DFT results

According to PBE+D4, In3AlGa2P6 (space group P31m) (+2% biaxial strain in the (0001) plane) has a hole effective mass mh* harmonically averaged over directions of 0.222 mₑ.

According to PBE+D3(BJ), Mo2S3Te (space group Imm2) (+0.8% uniaxial deformation along [100]) has a hole effective mass mh* harmonically averaged over directions of 2.731 mₑ, a total energy per atom referenced to zero strain of 0.629 meV atom⁻¹ and a uniaxial stress (+ tensile, − compressive) of 1.448 GPa.

According to DFT (LDA), hexagonal La2O3 (remark: doubtful) has a hole effective mass mh* harmonically averaged over directions of 1.573 mₑ.

At the mBJ level, MgZnO2 (space group Pmn21) (+2% uniaxial deformation along [010]) (remark: doubtful) shows a hole effective mass mh* harmonically averaged over directions of 1.335 mₑ.

According to mBJ, Mg2SnGeN4 (space group Pc) (biaxially strained by +1.5% in the (100) plane) has a hole effective mass mh* harmonically averaged over directions of 0.753 mₑ.

At the DFT-PBEsol level, CdZnGe4O10 (space group Amm2) (remark: doubtful) shows a hole effective mass mh* harmonically averaged over directions of 1.287 mₑ.

According to DFT-PBEsol, HfZrTi2O8 (space group C2/m) (remark: doubtful) has a hole effective mass mh* harmonically averaged over directions of 0.868 mₑ.

According to DFT-PBEsol, Ca2WTeO8 (space group I-4) (-3% biaxial strain in (100), no Poisson relaxation) (remark: doubtful) has a hole effective mass mh* harmonically averaged over directions of 2.637 mₑ.

At the r2SCAN+D3(BJ) level, TiWO5 (space group I4mm) (on the lattice of SnWO5) (remark: doubtful) shows a hole effective mass mh* harmonically averaged over directions of 1.554 mₑ.

According to PBE+D3(BJ), CdZnSi2O6 (space group R3) (biaxially strained by +1.5% in the (0001) plane) (remark: doubtful) has a hole effective mass mh* harmonically averaged over directions of 2.216 mₑ.

At the DFT-PBE level, AuAlO2 (space group R-3m) shows a hole effective mass mh* harmonically averaged over directions of 0.454 mₑ, a polycrystalline shear modulus in the Voigt-Reuss-Hill approximation of 72.23 GPa, a Young's modulus (Voigt–Reuss–Hill average) of 190.2 GPa, an elastic constant C11 of 291.8 GPa and an elastic constant C12 of 92.10 GPa.

At the GFN1-xTB (tight binding) level, W2Mo2S3Se5 (space group P3m1) (biaxially strained by +1.5% in the (0001) plane) shows a hole effective mass mh* harmonically averaged over directions of 0.788 mₑ, a total energy per atom referenced to zero strain of 4.761 meV atom⁻¹ and a mean in-plane stress σ∥ (positive = tensile) of 2.686 GPa.